First-principles data

Formula; Symmetry; System; Theory; Result
Ge3C2; Imm2; in the Si3C2 lattice; rev-vdW-DF2; "⟨d_NN⟩ 2.001 Å; Ge-site bond distance averaged over the first neighbor shell 2.214 Å"
SnZrSe4; -; two-dimensional structure, biaxially strained in plane by -0.8%; PBEsol; "⟨d_NN⟩ 2.679 Å; vertical distance between the top and bottom atoms 3.225 Å; min. Se–1NN distance 2.670 Å; longest center-to-vertex distance in the Se coordination polyhedron 2.771 Å"
CuCaO2; Cmme; in the CaAgO2 lattice; PBEsol; "⟨d_NN⟩ 2.110 Å; average distance from the Cu site to its 4 nearest neighbors 2.073 Å"
HfTiO4; I41/amd; on the lattice of HfZrO4; PBE; "⟨d_NN⟩ 2.194 Å; average distance from the Ti site to its 8 nearest neighbors 2.187 Å"
Co3Mo; Pm-3m; in the TaCo3 lattice; PBEsol; "⟨d_NN⟩ 2.537 Å; average distance from the Mo site to its 12 nearest neighbors 2.537 Å"
PdPtSi2; Pmc21; +3.6% biaxial strain in (010), no Poisson relaxation; r2SCAN; "⟨d_NN⟩ 2.451 Å; min. Si–1NN distance 2.425 Å; longest center-to-vertex distance in the Si coordination polyhedron 2.946 Å"
La2Ti2O7; Cmc21; -3.6% uniaxial strain along [010], other dimensions held; PBEsol; "⟨d_NN⟩ 1.961 Å; min. O–1NN distance 1.776 Å; longest center-to-vertex distance in the O coordination polyhedron 1.976 Å"
AlGaIn2O6; P-6m2; [0001]–[11-20] shear strain: +3%; PBE; "⟨d_NN⟩ 1.981 Å; min. Al–1NN distance 1.888 Å; longest center-to-vertex distance in the Al coordination polyhedron 1.922 Å"
Ni2Pd3PtFe2; Amm2; uniaxial strain ∥ [010]: +3.6%, transverse dimensions constant; PBEsol; "⟨d_NN⟩ 2.591 Å; min. Pd–1NN distance 2.594 Å; longest center-to-vertex distance in the Pd coordination polyhedron 2.814 Å"
VHfC; P3m1; in the TaVC lattice; PBE; "⟨d_NN⟩ 2.094 Å; average distance from the Hf site to its 3 nearest neighbors 2.230 Å"
TaZrHfS6; -; two-dimensional structure, biaxially strained in plane by +1.5%; PBE; "⟨d_NN⟩ 2.518 Å; vertical distance between the top and bottom atoms 2.953 Å; min. S–1NN distance 2.474 Å; longest center-to-vertex distance in the S coordination polyhedron 2.599 Å"
4H-SiC; P63mc; [11-20]–[1-100] shear strain: +1.2%; PBEsol; "⟨d_NN⟩ 1.882 Å; min. C–1NN distance 1.881 Å; longest center-to-vertex distance in the C coordination polyhedron 1.896 Å"
RbBr; Pm-3m; [001]–[110] shear strain: +6.75%; LDA; "⟨d_NN⟩ 3.324 Å; min. Br–1NN distance 3.324 Å; longest center-to-vertex distance in the Br coordination polyhedron 3.543 Å"
PtSSe; -; sheet, +1.2% biaxial strain in its plane; PBEsol; "⟨d_NN⟩ 2.423 Å; vertical distance between the top and bottom atoms 2.645 Å; min. Se–1NN distance 2.487 Å; longest center-to-vertex distance in the Se coordination polyhedron 2.518 Å"
Zr2BiNaO6; P4/mmm; in the NaBiTi2O6 lattice; PBEsol; "⟨d_NN⟩ 2.075 Å; average distance from the Zr site to its 6 nearest neighbors 1.947 Å"
PtIrCoRuSi8; Pmm2; +2.4% biaxial strain in (001), no Poisson relaxation; PBEsol; "⟨d_NN⟩ 2.396 Å; min. Pt–1NN distance 2.533 Å; longest center-to-vertex distance in the Pt coordination polyhedron 2.582 Å"
ReWS3Se; -; sheet, on the lattice of NbWS3Se; PBEsol; "⟨d_NN⟩ 2.406 Å; vertical distance between the top and bottom atoms 3.191 Å; average distance from the Re site to its 6 nearest neighbors 2.434 Å"
Nb4CN3; Cmmm; [001]–[100] shear strain: +4.5%; r2SCAN; "⟨d_NN⟩ 2.156 Å; min. N–1NN distance 2.171 Å; longest center-to-vertex distance in the N coordination polyhedron 2.375 Å"
Al4AgNi2Ru; R-3m; +3.6% biaxial strain in (0001), no Poisson relaxation; PBE; "⟨d_NN⟩ 2.538 Å; min. Al–1NN distance 2.490 Å; longest center-to-vertex distance in the Al coordination polyhedron 3.175 Å"
H2PbMoO6; R-3; on the lattice of H2SnMoO6; PBE; "⟨d_NN⟩ 1.531 Å; average distance from the Pb site to its 6 nearest neighbors 2.172 Å"
PdS2; Pa-3; on the lattice of PdSe2; PBEsol; "⟨d_NN⟩ 2.252 Å; average distance from the S site to its 4 nearest neighbors 2.482 Å"
SrTeO3; P21/m; -; PBEsol; "⟨d_NN⟩ 2.022 Å; cell parameter a 4.252 Å; lattice parameter b 5.757 Å; lattice angle β of the conventional cell 105.5 °; average distance from the Sr site to its 7 nearest neighbors 2.649 Å"
SnCsClI2; Pmmm; uniaxial strain ∥ [010]: -1.5%, transverse dimensions constant; PBE; "⟨d_NN⟩ 3.211 Å; min. Cl–1NN distance 2.726 Å; longest center-to-vertex distance in the Cl coordination polyhedron 2.726 Å"
C49 ZrSi2; -; +1% biaxial strain in (001), no Poisson relaxation; PBEsol; "⟨d_NN⟩ 2.578 Å; min. Si–1NN distance 2.415 Å; longest center-to-vertex distance in the Si coordination polyhedron 2.982 Å"